Calculated properties

Compound  Space group  System  Theory  Remark  Isotropic ²⁹Si hyperfine coupling a [MHz]  Axial ²⁹Si hyperfine coupling b (A∥ = a + 2b) [MHz]
diamond cubic Si  -  defect pair of an interstitial fluorine atom and a substitutional selenium atom, charge 0, spin 1/2, about Cs symmetry, nucleus: Si with 4 Si at 2.36 Å, 4.46 Å from the atom with the most spin, mean of 6 alike  DD-PBE0 on HSE06 geometries  probably depends on the cell's size; sensitive to the k-mesh; the isotropic part lacks core polarization  -19.5  -0.11
4H-SiC  -  defect pair of magnesium incorporated on the silicon sublattice and a carbon-on-silicon antisite defect, 4H polytype, charge -1, spin 1/2, on the quasi-cubic site of Si and the quasi-cubic site of Si, about C1 symmetry, nucleus: Si with 4 C at 1.86 to 1.93 Å, 1.93 Å from the atom with the most spin, mean of 2 alike  PBEsol on HSE06 geometries  the isotropic part lacks core polarization  19.1  0.26
beta-Si3N4  P63/m, No. 176  selenium incorporated on the nitrogen sublattice, charge -2, spin 1/2, on the N site with 3 Si at a mean 1.74 Å, about C1 symmetry, nucleus: Si with 3 N at 1.78 to 1.81 Å and 1 Se at 2.33 Å, with the most spin  PBEsol on HSE06 geometries  this charge is never the stable one; the isotropic part lacks core polarization  -402  -29.4